Calculated properties

| compound | space group | case | functional | remark | result |
|---|---|---|---|---|---|
| trigonal magnesium phosphide | P-3m1 | (11-20) surface plane, 6.2 Å slab | PBE | doubtful: it includes the strain energy of another functional's geometry | γ_surf 0.89 J/m^2 |
| SnSi3C2Ge2 | P3m1 | neutral Ge vacancy (3-fold site), 32-atom cell | GFN1-xTB (tight binding) | - | electronic DOS in a window of about ±0.4 eV centered on the Fermi energy 0.189 states/eV per atom |
| orthorhombic In2GaAs2Sb | Imm2 | (100) surface plane, 8.6 Å slab | vdW-DF2 | - | CBM depth below vacuum 4.11 eV |
| monoclinic ordered Hf0.5Ti0.5O2 | P2_1 | (001) surface plane, 10.1 Å slab | PBE | doubtful: it includes the strain energy of another functional's geometry | γ_surf 2.50 J/m^2 |
| monoclinic Ti4AlSi4Ge3 | C2 | - | SCAN | doubtful: it includes the strain energy of another functional's geometry | formation energy referenced to the Fdd2 phases of TiSiGe and TiAlSi -12.49 meV/atom |
| K2NiF4 | I4/mmm | - | WC | doubtful | calculated largest energy gap near the Fermi level 1.625 eV |
| rhombohedral ordered Ge1.5Si1.5N4 | R3 | neutral nitrogen-site vacancy (VN) (next to 3 Si), calculated in a cell of 28 atoms | r2SCAN | - | calculated largest energy gap near the Fermi level 1.811 eV; calculated energy gap between occupied and unoccupied states 0.000 eV |
| monoclinic ordered Si0.5Ge0.125Sn0.375 | P2 | - | GFN1-xTB (tight binding) | - | bulk modulus B 69 GPa |
| rhombohedral MoSeTe | R3m | free-standing 2D crystal, 1L | PBE+rVV10L | doubtful | VBM depth below vacuum 5.51 eV |
| GaBiSb6Se4Te8 | - | free-standing 2D crystal | PBEsol | - | average nearest-neighbour interatomic distance 2.873 Å; thickness d from the bottommost to the topmost atom 7.069 Å; unit cell dimension a 8.310 Å; b-axis length 14.37 Å; average distance between Bi and its 6 nearest neighbours 3.022 Å; average distance between Ga and its 6 nearest neighbours 2.774 Å |
| Sn4Se5S3 | Cm | neutral S-on-Sn antisite (next to 1 S and 5 Se), 24-atom cell, from the pure elements | r2SCAN | - | energy of formation 2.78 eV |
| trigonal Nb3VC2 | P3m1 | (11-20) surface plane, 9.3 Å slab | PBE | - | calculated band gap 0.00 eV |
| hexagonal close-packed iridium | - | substitutional platinum impurity (PtIr), substituted fraction x = 1/36 | PBEsol | - | unit cell dimension a 2.721 Å; lattice parameter c 4.420 Å; mean dopant-site bond length (CN = 12) 2.735 Å; relative change in mean atomic volume 0.186 % |
| orthorhombic GeSi2C2Sn | Imm2 | (100) surface plane, 9.3 Å slab | PBEsol | - | work function Φ 4.40 eV |
| indium antimonide | - | (110)-cut slab, ≈9 Å thick, Sb → As substitution at the outermost Sb sites | PBE | - | VBM depth below vacuum 4.75 eV |
| trigonal InGaAlN3 | P3m1 | - | r2SCAN | doubtful: it includes the strain energy of another functional's geometry | E_form -0.68 eV per atom |
| trigonal ordered Sn0.5Ge0.25Si0.25 | P3m1 | - | PBE | - | c13 28.99 GPa; c33 101.5 GPa; c44 22.22 GPa |
| orthorhombic PZT 50/50 | Amm2 | - | MACE-MPA-0+D3(BJ) (machine-learned potential) | - | lowest zone-center optical phonon frequency (negative if imaginary) -67.42 cm^-1 |
| GeSiC2 | P-4m2 | - | PBE | - | calculated largest energy gap near the Fermi level 1.497 eV; calculated energy gap between occupied and unoccupied states 1.497 eV |
| rhombohedral MgZnSn2O6 | R3 | - | PBE | - | bulk modulus B 141 GPa |
| TiO2 | P6222 | Al substituting for Ti, 1 in 9 | PBEsol+U | - | total spin moment per cell 1 Bohr magnetons; largest local spin magnetic moment μ_spin 0.162 Bohr magnetons |
| cubic HgMnO3 | Pm-3m | substitutional silver impurity at the mercury site (AgHg), Ag doping level: 25% | PBE | - | unit cell dimension a 3.791 Å; mean dopant-site bond length (CN = 12) 2.711 Å; relative change in mean atomic volume -0.957 % |
| Sc3Al2N5 | I4/mmm | (110) surface, 4.3 Å film | optB88-vdW | - | CBM depth below vacuum 2.28 eV |
| monoclinic Hf5C2N3 | C2/m | substitutional sulfur impurity at the nitrogen site (SN) (site 1 of 2), substituted fraction x = 1/9 | MACE-MPA-0 (machine-learned potential) | - | substitution energy E_sub 2.01 eV |
| Ga2BAl3N6 | P31m | neutral Al-on-Ga antisite, 36-atom cell, from the pure elements | PBEsol | - | energy of formation -1.65 eV |
| triclinic Mo3Se2S4 | P1 | free-standing 2D crystal, 2-layer | LDA | doubtful | VBM depth below vacuum 5.45 eV |
| tetragonal Ta3W2Cr3N4 | P4mm | - | PBE | - | unit cell dimension a 3.026 Å; lattice parameter c 15.01 Å |
| rhombohedral LiFe6Ge4 | R-3m | (0001) surface plane, 6.4 Å slab | PBEsol | - | γ_surf 1.77 J/m^2 |
| orthorhombic CsO3Cl | Pmn2_1 | (100) surface plane, 16.4 Å slab | MACE-MPA-0 (machine-learned potential) | - | γ_surf 0.22 J/m^2 |
| Na3LiScNbN4 | Pm | - | PET-OMat-S (machine-learned potential) | - | E_form -0.66 eV per atom |
| SrAuSi3 | I4mm | As substituting for Si (5-fold site), 1 in 15 | r2SCAN | - | unit cell dimension a 4.456 Å; lattice parameter c 9.908 Å; mean dopant-site bond length (CN = 5) 2.660 Å; relative change in mean atomic volume 1.368 % |
| monoclinic TiSnS2Se2 | P2/m | free-standing 2D crystal, 1L | LDA | - | electronic DOS in a window of about ±0.2 eV centered on the Fermi energy 0.206 states/eV per atom |